DFT results

According to rVV10, a two-dimensional structure of monoclinic Se4 Sn1 Ti1 in P2/c (2 layers) has an electron affinity of 5.7 eV.
At the MACE-MPA-0 (machine-learned potential) level, La2AgCu in Pmc21 shows a Hill-averaged shear modulus G_H of 13.28 GPa, a Young's modulus (Voigt–Reuss–Hill average) of 36.31 GPa, a Poisson's ratio (Voigt–Reuss–Hill average) of 0.367, a longitudinal wave speed c_L in a polycrystal of 3.021 km s⁻¹, a polycrystalline shear wave velocity of 1.384 km s⁻¹ and a Debye temperature from elastic constants of 155.0 K.
At the r2SCAN+SOC level, monoclinic In1 S2 Sc4 in P2_1/m shows an electronic DOS in a window of about ±0.4 eV centered on the Fermi energy of 0.602 states/eV per atom.
According to WC, Ru4BeSn7 in Imma (far pair) (remark: doubtful: it includes the strain energy of another functional's geometry) has an energy change ΔE on forming the pair from isolated defects of -0.088 eV.
At the GGA-PBEsol level, Al on the Si site (AlSi) in tetragonal Mn1 Nb2 Si2 in P4/mbm (1 in 12) (remark: not the ground state) shows a substitutional energy of 1.1 eV.
According to HSE06 hybrid DFT, rhombohedral Cu1 Pd2 Sn4 (0001) in R-3m (9.0 Å film) (remark: doubtful: it includes the strain energy of another functional's geometry) has a surface energy per unit area of 0.8 J m⁻².
At the r2SCAN meta-GGA level, tetragonal Nb1 Si2 Ta1 Y2 in P-4m2 shows an electronic DOS in a window of about ±0.4 eV centered on the Fermi energy of 0.727 states/eV per atom.
According to HSE06 hybrid DFT, orthorhombic Ag5 Cu1 Sc4 in Cmmm has an electronic DOS in a window of about ±0.4 eV centered on the Fermi energy of 0.501 states/eV per atom and a mixing energy relative to Sc2Ag3 and Sc2Cu3 in the I4/mmm structure of 14.32 meV/atom.
At the optPBE-vdW level, orthorhombic Fe3 Pd5 in Cmmm shows a magnetization M of 1.3 Bohr magnetons per atom.
At the HSE06 hybrid DFT level, cubic Cu1 Sn2 in Fm-3m (remark: doubtful: it includes the strain energy of another functional's geometry) shows a ΔE_f of 0.1 eV atom⁻¹.
According to MACE-MPA-0 (machine-learned potential), triclinic Ge5 Si1 Sn2 in P1 has an average volume per atom of 26 Å³/atom.
According to MACE-MPA-0 (machine-learned potential), La2RuFeSi4 in Amm2 (remark: without LO-TO splitting) has a maximum zone-center phonon frequency (no LO-TO splitting) of 378 1/cm.
According to optPBE-vdW, monoclinic Ag2 Pd3 Sn1 (0 0 1) in P2/m (20.8 Å film) (remark: doubtful: it includes the strain energy of another functional's geometry) has a surface energy per unit area of 1.0 J m⁻².
According to r2SCAN meta-GGA, the (110) surface of MoPt2 in Immm (13.5 Å film) has an electronic DOS in a window of about ±0.2 eV centered on the Fermi energy of 0.685 states/eV per atom.
According to r2SCAN meta-GGA, tetragonal Au1 Ir1 Sr4 (1 0 1) in P4/mmm (4.2 Å film) has a surface energy per unit area of 0.5 J m⁻².
According to HSE06 hybrid DFT, monoclinic Ge2 O7 Sn1 Zr1 in C2 has a theoretical largest E_g near the Fermi energy of 4.094 eV and a theoretical electronic gap between occupied and empty levels of 4.094 eV.
According to MACE-MPA-0 (machine-learned potential), the neutral Eu vacancy (VEu) in pyrochlore Eu2Hf2O7 (44-atom cell, from the pure elements) has an E_form of 10.2 eV.
According to HSE06 hybrid DFT, triclinic B1 P12 Pt6 Si17 in P1 has a theoretical largest E_g near the Fermi energy of 0.891 eV and a theoretical electronic gap between occupied and empty levels of 0.000 eV.
At the LDA (VWN) level, the (010) surface of VRh5 in Cmmm (16.9 Å film) (remark: doubtful: it includes the strain energy of another functional's geometry) shows a surface energy per unit area of 2.7 J m⁻².
At the HSE06 hybrid DFT level, tetragonal Nb8 Ni1 (1 0 0) in I4/mmm (14.3 Å film) shows a work function of 3.6 eV.
At the DFT-LDA level, the neutral Ge vacancy (VGe) in monoclinic Al4 Ge2 Mg2 Rh1 in C2/m (36-atom cell) shows an electronic DOS in a window of about ±0.4 eV centered on the Fermi energy of 0.279 states/eV per atom.
At the GGA-PBEsol level, monoclinic Al1 Pt5 (1 0 0) in C2/m (5.7 Å film) shows a surface energy per unit area of 1.9 J m⁻².
According to r2SCAN+rVV10, the neutral Br vacancy (VBr) (site 3 of 3) in monoclinic Br5 Li3 Tl2 in C2/m (30-atom cell, from the pure elements) (remark: doubtful: it includes the strain energy of another functional's geometry) has an E_form of 3.8 eV.
At the PBEsol+D3(BJ) level, neutral antisite Cd on the Mg sublattice (CdMg) (site 2 of 3) in monoclinic Cd3 Mg3 S5 Se1 in Pm (24-atom cell, from the pure elements) (remark: doubtful: it includes the strain energy of another functional's geometry) shows an E_form of 1.6 eV.